Simulation summary

DFT (r2SCAN) gives La2CuP2O in C2/m (-0.5% biaxial strain in the (001) plane) (remark: doubtful: the gap is so narrow that the bands may be crossed or inverted) a calculated smallest direct gap of 0.169 eV.
mBJ predicts that BiCl3 in Pmmn has a calculated smallest direct gap of 4.473 eV.